## tetragonal Cr1 Hf2 Pt1 (P4/mmm)
r2SCAN meta-GGA results
magnetic moment per atom: 0.2 μB/atom

## orthorhombic Co4 Y11 Zn9 (Cmmm)
r2SCAN meta-GGA results
magnetic moment per atom: 0.1 μB/atom